Calculated properties

compound & space group & theory & volume [Å^3/atom] \\
\hline
tetragonal Cu2 Ga1 In1 S4 & I-42m, #121 & r2SCAN & 19.8 \\